Simulation summary

1. F-43m GaP(110) on Imma MgB7(001): r²SCAN+rVV10 W_sep 1.81 J/m^2, shortest interatomic distance across the interface 1.97 angstrom, interface dipole barrier 0.555 eV